Q: What does r2SCAN give for Al2GeMgNa4O8 in Pc?
A: The bulk modulus is 79 GPa.

Q: What does r²SCAN+rVV10 give for Ba5OSn3 in I4/mcm?
A: The bulk modulus is 24 GPa.

Q: What does r2SCAN give for HfTi7O16 in P-42m?
A: The bulk modulus is 198 GPa.

Task: estimate the r2SCAN result for B8Nb7Ru6 in Immm.
Answer: bulk modulus 267 GPa

Q: What does r2SCAN give for BaGe2 in P4332?
A: The bulk modulus is 47 GPa.

Task: estimate the r2SCAN result for Hf26Ta4Mo2C19N13 in P4/mmm.
Answer: bulk modulus 267 GPa

Task: estimate the r²SCAN+U result for Mo3O14P4 in P1.
Answer: bulk modulus 65 GPa

Q: What does r2SCAN give for Mo3O8Sn2 in R3m?
A: The bulk modulus is 39 GPa.

Q: What does r2SCAN give for Al2C3Y2 in R-3m?
A: The bulk modulus is 144 GPa.

Task: estimate the r²SCAN+rVV10 result for AsBiO5 in C2/c.
Answer: bulk modulus 62 GPa

Task: estimate the r²SCAN+rVV10 result for YB3O6 (yttrium metaborate) in Pbcn.
Answer: bulk modulus 124 GPa

Q: What does r²SCAN+U give for InLa7Ni8O32 in P1?
A: The bulk modulus is 95 GPa.